Computed values

Crystal  Symmetry  Case  Functional  Result
orthorhombic Ag₂AuAsS₄  Pmn2₁, no. 31  -  r2SCAN+rVV10  shear modulus 15 GPa; Young's modulus 41 GPa
Sc3MgH4  P4/mmm  -  DFT (PBE)  net moment 0.00 μB/atom
CuMoO4-III  P-1  -  DFT (r2SCAN)  theoretical least direct gap 1.24 eV
triclinic NiSe₂I₂Br₄  P1̄, no. 2  -  r2SCAN+rVV10  volume 32.0 Å³/atom
hexagonal LiMnScS₃  P6₃22, no. 182  -  r2SCAN+rVV10  net moment 0.00 μB/atom
BaCaSb  I4/mmm  element: F  r2SCAN+rVV10  theoretical band gap once filled with F 0.00 eV
cubic Ba₂CoUO₆  Fm3̄m, no. 225  -  r2SCAN+U  net moment 0.00 μB/atom
monoclinic HgHf(PO₄)₂  C2/m, no. 12  -  hybrid DFT (HSE06)  energy of formation -2.43 eV/atom